At the GGA-PBEsol level, rhombohedral As1 Cu1 Fe1 O6 Sb1 in R3 shows a largest atomic spin magnetic moment of 1.811 μ_B. According to r2SCAN meta-GGA, orthorhombic Ba1 Cu2 O3 in Cmmm (remark: doubtful: it includes the strain energy of another functional's geometry) has a formation energy of -1.41 eV/atom. At the rigid-ion Morse (force field) level, rutile SnO2 in P42/mnm (+0.8% axial strain in the [110] direction) shows an E(ε) − E(0) of 0.909 meV per atom and a σ (uniaxial, tension positive) of 3.019 GPa. At the SOGGA11 level, rhombohedral Ti3 V2 in R-3m shows a V/N of 16.6 Å3/atom.